Compound	Space group	Case	Method	Remark	Result
Y$_2$C$_3$	I$\bar{4}$3d, #220	-3% uniaxial strain along [110], other dimensions held	DFT-PBEsol	-	density of states within about 0.4 eV of the Fermi level 0.335 states/eV per atom; energy relative to the unstrained cell 9.755 meV/atom; uniaxial stress, positive in tension -7.041 GPa
Ni$_3$ZnO$_4$	Pm$\bar{3}$n, #223	-	DFT-PBEsol	-	density of states within about 0.4 eV of the Fermi level 0.328 states/eV per atom
Ga$_2$Ir$_4$Sr$_4$SiGe	I4mm, #107	-	DFT-HSE06	-	density of states within about 0.4 eV of the Fermi level 0.409 states/eV per atom
AlNi$_6$Mg$_5$	Immm, #71	-	DFT-HSE06	-	density of states within about 0.4 eV of the Fermi level 0.353 states/eV per atom
Sn$_3$MoS$_6$Se$_2$	Pm, #6	-	rev-vdW-DF2	doubtful: the average over energy may be far from the value at the Fermi level itself, and can even change the other way	density of states within about 0.4 eV of the Fermi level 0.263 states/eV per atom
Al$_4$AuCuY$_6$	I4/mmm, #139	on the lattice of Sc6CuAuAl4	DFT-PBEsol	-	density of states within about 0.4 eV of the Fermi level 0.589 states/eV per atom; shear modulus (Hill average) 46.18 GPa; Young's modulus (Hill average) 124.8 GPa; elastic constant C11 235.0 GPa; elastic constant C12 58.56 GPa; elastic constant C13 130.4 GPa
PtCo$_3$Se$_4$S$_4$	C2/m, #12	on the lattice of Co3NiSe4S4	DFT-HSE06	-	density of states within about 0.4 eV of the Fermi level 0.338 states/eV per atom
NbTe$_2$	P6$_3$/mmc, #194	+1% biaxial strain in the (0001) plane	vdW-DF3-opt2	-	density of states within about 0.4 eV of the Fermi level 0.678 states/eV per atom
Ge3Ga2Te6	R-3m	-	rev-vdW-DF2	-	density of states within about 0.4 eV of the Fermi level 0.415 states/eV per atom
ReWNb$_2$S$_8$	Amm2, #38	-	DFT-r2SCAN	-	density of states within about 0.4 eV of the Fermi level 0.331 states/eV per atom
Ni2Pd4Au3In3	P3m1	-	DFT-r2SCAN	-	density of states within about 0.4 eV of the Fermi level 0.527 states/eV per atom
Ta$_2$Zr$_4$SiC$_4$	C2/m, #12	at 8 GPa	optB88-vdW	-	density of states within about 0.4 eV of the Fermi level 0.331 states/eV per atom